Calculated properties

PBEsol ΔSCF on r2SCAN+rVV10 geometries predicts that a surface Ga atom (bonded to 3 N, and to O of the adsorbate; level with the adsorbate-free surface's top heavy atom) beside intact adsorbed HCOOH on bare (101̄0) face of GaN (surface coverage 1.01 nm⁻²) (remark: its lab check passed, but had no case like this; its calibration, in a metal, may not carry over; at best metastable, as a reacted form is lower) has a Ga 2p3/2 binding energy (referenced to the vacuum level of the adsorbate-free surface, calibrated to one measured line) of 1121.84 eV.